Computed values

According to DFT-HSE06, Li2NaInCl6 [R3] (biaxially strained by -2.4% in the (10-10) plane, cell otherwise fixed) has an average distance from each atom to its closest neighbor of 2.493 Å, a smallest first-neighbour distance of sodium of 2.663 Å and a maximum distance from Na to its first-shell neighbors of 2.862 Å.

At the DFT-PBEsol level, BaSrYAsO6 [F-43m] shows an arithmetic mean of the Voigt and Reuss shear moduli of 80.85 GPa, a VRH-averaged elastic modulus E of 206.2 GPa, an elastic constant C11 of 292.8 GPa, an elastic constant C12 of 82.74 GPa and an elastic constant C44 of 67.80 GPa.